- three-coordinate fluorine in ZrO2 at a relative chemical potential Δμ(O) of −1.6 eV: VASP (PBEsol, Makov-Payne) optical ionization energy of the first trapped electron 0.000 eV, E_binding 0.000 eV
- fourfold-coordinated F next to Sr in HfO2 at Δμ(O) = −1.6 eV: VASP (HSE06 single points, Freysoldt) optical ionization energy of the first trapped electron 0.000 eV
- fourfold-coordinated vacancy adjacent to Mg in Y2O3 at Δμ(O) = −4 eV: our DFT code (r²SCAN, Freysoldt) optical ionization energy of the first trapped electron 2.63 eV, E_binding 1.30 eV